{"formula": "Sn₂AgAs₃", "sg": "Cc, #9", "case": "sulfur-for-arsenic substitution (S_As) (site 1 of 3), 1 in 18", "xc": "PET-OMAD-S (machine-learned potential)", "substitutional energy [eV]": -0.20}
{"formula": "InCdSbSe(112̄0) surface", "sg": "R3m, #160", "case": "11.2 Å film", "xc": "TASK", "VBM depth below vacuum [eV]": 5.16}